crystal	space group	case	functional	remark	⁶⁹Ga isotropic hyperfine coupling [MHz]	axial hyperfine coupling constant b of ⁶⁹Ga (with A∥ = a + 2b) [MHz]
wurtzite GaN	P63mc	Ca on Ga's site next to Cd on Ga's site, charge -1, spin 1/2, about Cs symmetry, nucleus: Ga with 4 N at 1.90 to 1.94 Å, 1.9 Å from the atom with the most spin, mean of 2 alike	hybrid DFT (HSE06)	the isotropic part lacks core polarization	-93.8	-1.16